Simulation summary

Q: What does rev-vdW-DF2 give for a bilayer of GaSe-type Ga2SSe (S-Ga-Ga-Se from the bottom) on ZrS2 in AbC BccB stacking (sites lettered from the bottom, anions in capitals, strained to a common lattice) (remark: not checked against measurements; sensitive to the choice of valence shells)?
A: The energy relative to AbC AbbA stacking is 18.52 meV per unit cell and the interlayer spacing between the facing atomic planes is 3.102 Å.

Q: What does optB86b-vdW give for a bilayer of GaSe-type GaInSe2 (Se-In-Ga-Se from the bottom) on ZrSe2 midway between AbC AbbA and AbC BccB stacking (sites lettered from the bottom, anions in capitals, strained to a common lattice) (remark: not checked against measurements; sensitive to the choice of valence shells)?
A: The energy relative to AbC AbbA stacking is 22.86 meV per unit cell and the interlayer spacing between the facing atomic planes is 3.172 Å.